Computed values

HSE06 ΔSCF on r²SCAN+rVV10 geometries run on silanol-terminated SiO2 (α-cristobalite, (101) face) with 4.9 single ≡Si–OH sites per nm², Si atom (in a molecule with no bond to the surface; bonded to 2 H and 2 N) of intact adsorbed SiH2(NHtBu)2, at a coverage of 0.61/nm² (remark: not checked against measurements) finished: core-level Si 2p3/2 binding-energy shift (relative to Si bonded to 2 H and 2 N in gaseous SiH2(NHtBu)2) = 0.59 eV
r²SCAN ΔSCF on r²SCAN+rVV10 geometries run on hydroxylated α-Al2O3(0001) termination with 15.3 μ-OH/nm², Si atom (in C4H12NSi; bonded to 2 H and N, and to O of the surface) of the adsorbed product of the step O-H* + SiH2(NEt2)2 → O-SiH2(NEt2)* + HNEt2, at a coverage of 0.73/nm² (remark: not checked against measurements; the product may have lower forms) finished: core-level Si 2p3/2 binding-energy shift (relative to Si bonded to 2 H and 2 N in gaseous SiH2(NEt2)2) = -0.59 eV, initial-state part of the Si 2p3/2 shift (relative to Si bonded to 2 H and 2 N in gaseous SiH2(NEt2)2) = 0.12 eV, final-state (screening) part of the Si 2p3/2 shift (relative to Si bonded to 2 H and 2 N in gaseous SiH2(NEt2)2) = -0.71 eV
r²SCAN ΔSCF on r²SCAN+rVV10 geometries run on bare W(110), Si atom (in Cl2HSi; bonded to H and 2 Cl, and to 4 W of the surface) of reacted SiHCl3 (split into Cl2HSi (on W) and Cl (on W)), coverage 0.88 per nm² (remark: not checked against measurements; other products may be lower) finished: vacuum-referenced Si 2p3/2 BE shift (WF of the adsorbate-free surface added) from Si coordinated to H and 3 Cl in SiHCl3 vapor = -4.06 eV, initial-state part of the Si 2p3/2 shift (relative to Si bonded to H and 3 Cl in gaseous SiHCl3, after adding the adsorbate-free surface's work function) = -0.74 eV, final-state (screening) part of the Si 2p3/2 shift (relative to Si bonded to H and 3 Cl in gaseous SiHCl3, after adding the adsorbate-free surface's work function) = -3.32 eV
r²SCAN ΔSCF on r²SCAN+rVV10 geometries run on hydroxylated monoclinic HfO2(-111), with 2.3 terminal OH and 2.3 bridging OH per nm², Si atom (in Cl5Si2; bonded to 3 Cl and Si, and to O of the surface) of reacted Si2Cl6 (split into Cl5Si2 (on Hf and O) and Cl (on Hf)), coverage 0.76 per nm² (remark: not checked against measurements; other products may be lower) finished: Si 2p3/2 binding energy shift relative to Si bonded to 3 Cl and Si in gas-phase Si2Cl6 = -1.63 eV, initial-state Si 2p3/2 binding energy shift with respect to Si bound to 3 Cl and another Si in gaseous Si2Cl6 = -0.43 eV, core-hole screening contribution to the Si 2p3/2 binding energy shift with respect to Si bound to 3 Cl and another Si in gaseous Si2Cl6 = -1.20 eV
r²SCAN ΔSCF on r²SCAN+rVV10 geometries run on bare Ru(0001), Si atom (bonded to 2 F, and to 3 Ru of the surface) of intact adsorbed SiF2, coverage 0.99 per nm² (remark: not checked against measurements) finished: EB(Si 2p3/2) + Φ(adsorbate-free surface) − EB(Si 2p3/2 of Si bonded to 2 F in gas-phase SiF2) = -4.78 eV, initial-state Si 2p3/2 binding energy shift (vs. Si bound to 2 F in gaseous SiF2, work function of the adsorbate-free surface added) = -0.26 eV, screening contribution ΔE_scr to the Si 2p3/2 XPS shift from Si with 2 F nearest neighbours in SiF2 vapour, after adding the surface's pre-adsorption work function = -4.52 eV
PBEsol ΔSCF on r²SCAN+rVV10 geometries run on bare Rh(111), Si atom (in H3NSi3; bonded to H and N, and to 3 Rh of the surface; one of 3 alike) of reacted trisilylamine (split into H3NSi3 (on Rh) and 6 × H (on Rh)), coverage 1.01 per nm² (remark: not checked against measurements; other products may be lower) finished: Si 2p3/2 binding energy shift relative to Si bonded to 3 H and N in gas-phase SiH3(NSi2H6), with the work function of the adsorbate-free surface added = -2.08 eV
r²SCAN ΔSCF on r²SCAN+rVV10 geometries run on pristine Cu(111), Si atom (in ClH2Si; bonded to 2 H and Cl, and to 3 Cu of the surface) of reacted SiH3Cl (split into ClH2Si (on Cu) and H (on Cu)), at a coverage of 1.14/nm² (remark: not checked against measurements; other products may be lower) finished: Si 2p3/2 binding energy shift relative to Si bonded to 3 H and Cl in gas-phase SiH3Cl, with the work function of the adsorbate-free surface added = -2.93 eV, initial-state part of the Si 2p3/2 shift (relative to Si bonded to 3 H and Cl in gaseous SiH3Cl, after adding the adsorbate-free surface's work function) = 0.56 eV, final-state (screening) part of the Si 2p3/2 shift (relative to Si bonded to 3 H and Cl in gaseous SiH3Cl, after adding the adsorbate-free surface's work function) = -3.49 eV
HSE06 ΔSCF on r²SCAN+rVV10 geometries run on clean (100) surface of silicon with p(2×2) ordering of buckled dimers, Si atom (bonded to 2 H and 2 N, and to Si of the surface) of intact adsorbed SiH2(NMe2)2, at a coverage of 0.85/nm² (remark: not checked against measurements; partly dissociated, with a bond stretched by over 18%) finished: core-level Si 2p3/2 binding-energy shift (relative to Si bonded to 2 H and 2 N in gaseous SiH2(NMe2)2) = -0.70 eV
RPBE ΔSCF on r²SCAN+rVV10 geometries run on clean TiN(100) surface, Si atom (bonded to 3 H and N, and to N of the surface) of intact adsorbed SiH3(NiPr2), at a coverage of 0.86/nm² (remark: not checked against measurements) finished: Si 2p3/2 binding energy shift relative to Si bonded to 3 H and N in gas-phase SiH3(NiPr2), with the work function of the adsorbate-free surface added = -2.18 eV
RPBE ΔSCF on r²SCAN+rVV10 geometries run on pristine Mo(110), Si atom (in C6H16NSi; bonded to 2 H and N, and to 3 Mo of the surface) of reacted SiH3(NiPr2) (split into C6H16NSi (on Mo) and H (on Mo)), at a coverage of 0.89/nm² (remark: not checked against measurements; other products may be lower) finished: Si 2p3/2 binding energy shift relative to Si bonded to 3 H and N in gas-phase SiH3(NiPr2), with the work function of the adsorbate-free surface added = -1.93 eV
RPBE ΔSCF on r²SCAN+rVV10 geometries run on clean, distorted cubic TaN(100) surface, Si atom (in C6H15NSi; bonded to H and N, and to N and 3 Ta of the surface) of reacted SiH3(NiPr2) (split into C6H16NSi (on N and Ta) and H (on Ta)), at a coverage of 0.65/nm² (remark: not checked against measurements; the thin slab distorts; the surface is metastable, as it has a lower form; the slab is probably too thin, so it may be 0.4 eV off; other products may be lower) finished: Si 2p3/2 binding energy shift relative to Si bonded to 3 H and N in gas-phase SiH3(NiPr2), with the work function of the adsorbate-free surface added = -2.56 eV
r²SCAN ΔSCF on r²SCAN+rVV10 geometries run on amorphous InGaZnO4 bearing 6.9 OH groups per square nanometer, Si atom (in Cl4Si2; bonded to 3 Cl and Si) of the adsorbed product of the step O-H* + O-Si(SiCl3)Cl2* → (O)2Si(SiCl3)Cl* + HCl (earlier: Si2Cl6 binds at O-H and loses Cl as HCl; SiCl3 = trichlorosilyl), at a coverage of 0.86/nm² (remark: not checked against measurements; one small patch, and a learned potential made the glass; the surface is metastable, as it has a lower form; the product may have lower forms) finished: Si 2p3/2 binding energy shift relative to Si bonded to 3 Cl and Si in gas-phase Si2Cl6 = -1.37 eV, initial-state Si 2p3/2 binding energy shift with respect to Si bound to 3 Cl and another Si in gaseous Si2Cl6 = -0.55 eV, core-hole screening contribution to the Si 2p3/2 binding energy shift with respect to Si bound to 3 Cl and another Si in gaseous Si2Cl6 = -0.82 eV